Computed values

Formula, Symmetry, experimental value, Functional, Remark, Enthalpy of formation [eV/atom]
lead cadmium tin sulfide (PbCd₂SnS₄), Pmmm, -, DFT-LDA, doubtful: it includes the strain energy of another functional's geometry, -0.5
TeAsI, C2, -, MACE-MPA-0+D3(BJ) (machine-learned potential), -, -0.2
Sr2HgGe, Pm-3m, -, DFT-LDA, -, -0.6
zinc oxide (ZnO), Pm-3m, ZnO (P63mc): formation enthalpy = -348.28 kJ/mol (298.15 K), DFT-LDA, doubtful: it includes the strain energy of another functional's geometry, -1.0
HfCo2P2, P-3m1, -, PET-OMat-S (machine-learned potential), -, -0.9
CsLi₂AsO₄, I-42m, -, GGA-PBEsol, -, -1.7
Mg4CrSTe4, I-4, -, PET-OMat-S (machine-learned potential), doubtful: it relaxed to a cell whose proportions differ from the given one's by over 8%, -0.7
CoPt₃GeSi₃, Pm, -, PET-OMat-S (machine-learned potential), -, -0.6
Mn₂AlB₂ MAB phase, -, -, GGA-PBEsol, -, -0.5
TlGaSeTe, P-6m2, -, PBEsol+D3, doubtful: it includes the strain energy of another functional's geometry, -0.2
ordered NbW₀.₅Mo₀.₅, P4/mmm, -, RPA@r2SCAN, -, -0.1
Ge₂PbS₃, P-3m1, -, r²SCAN, -, -0.3
nickel palladium tin sulfide (NiPdSn₂S₆), Cm, -, r2SCAN+rVV10, -, -0.4
intermetallic TiTaRu₂Ga₄, P4mm, -, HSE, doubtful: it includes the strain energy of another functional's geometry, -0.4
rhenium gallium carbide (Re₂GaC), P-6m2, -, r²SCAN, -, 0.2
barium aluminum zirconium oxide (BaAl₂Zr₂O₈), P-3, -, SCAN, doubtful: it includes the strain energy of another functional's geometry, -3.4
Zr6Al2BC, R-3m, -, PET-OMat-S (machine-learned potential), -, -0.5
indium gallium nitride (In₆Ga₂N), Fm-3m, -, DFT-LDA, doubtful: it includes the strain energy of another functional's geometry, 0.2
Li4Sn2S5O, Cm, -, r²SCAN, -, -1.1
KBrF₆, R-3m, -, DFT-LDA, -, -1.8
SnSbSe₂, P2₁/m, -, SevenNet-l3i5 (machine-learned potential), -, -0.3
La2Ni4ZnAl3, P-4m2, -, r²SCAN, -, -0.5
rubidium lead rhodium fluoride (RbPbRhF₆), F-43m, -, GGA-PBEsol, -, -2.1
Y₄SnSbS₂, P2/m, -, PET-OMAD-S (machine-learned potential), -, -1.5